Simulation summary

## Ti7Nb2N9 (space group Fm-3m), element: N
DFT-r2SCAN results
mean screening shift of N 1s: -0.04 eV